First-principles data

When vacancy-mediated migration of manganese in MoC (molybdenum monocarbide) (space group P-6m2, #187) (C sublattice, paired with V_C, rich limits at the elemental references or the onset of spontaneous vacancy formation, other compounds not considered) is calculated with RPBE on r2SCAN geometries (remark: the same calculation in r2SCAN missed its lab check; diffusion in real samples may be far faster), the activation energy of diffusion with equilibrium vacancies, Mo-rich is 3.57 eV and the activation energy of diffusion with equilibrium vacancies, C-rich is 3.94 eV. When vacancy-mediated migration of sodium in RhAl (rhodium aluminide) (space group Pm-3m, #221) (Al sublattice, paired with V_Al, rich limits at the elemental references or the onset of spontaneous vacancy formation, other compounds not considered) is calculated with RPBE on r2SCAN geometries (remark: the same calculation in r2SCAN missed its lab check; an upper bound; diffusion in real samples may be far faster), the activation energy of diffusion with equilibrium vacancies, Rh-rich is 2.05 eV and the activation energy of diffusion with equilibrium vacancies, Al-rich is 3.64 eV. When vacancy-mediated migration of germanium in WC (tungsten monocarbide) (space group P-6m2, #187) (C sublattice, paired with V_C, rich limits at the elemental references or the onset of spontaneous vacancy formation, other compounds not considered) is calculated with r²SCAN (remark: this method missed its lab check; diffusion in real samples may be far faster), the activation energy of diffusion with equilibrium vacancies, W-rich is 5.83 eV and the activation energy of diffusion with equilibrium vacancies, C-rich is 6.30 eV. When vacancy-mediated migration of indium in RuSi (ruthenium monosilicide) (space group Pm-3m, #221) (Si sublattice, paired with V_Si, rich limits at the elemental references or the onset of spontaneous vacancy formation, other compounds not considered) is calculated with r²SCAN (remark: this method missed its lab check; diffusion in real samples may be far faster), the activation energy of diffusion with equilibrium vacancies, Ru-rich is 2.39 eV and the activation energy of diffusion with equilibrium vacancies, Si-rich is 2.66 eV.